{"formula": "initially bare Si(100), with buckled dimers (p(2×2)), then modified (added Br: 6.8 per nm²)", "case": "recoil ejection of Br from the surface, kick along the outward normal to the Br atom, which has 1 Br-Si bond to the surface and is outermost, 1.18 nm² cell at 0 K, one trajectory after a recoil of 4.868 eV", "xc": "r²SCAN molecular dynamics", "force pulling the Br back (at 16.15 fs) [eV/Å]": 2.32, "force pulling the Br back (at 34.85 fs) [eV/Å]": 2.22, "force pulling the Br back (at 53.53 fs) [eV/Å]": 1.98, "force pulling the Br back (at 81.35 fs) [eV/Å]": 1.40, "force pulling the Br back (at 121.1 fs) [eV/Å]": 0.35}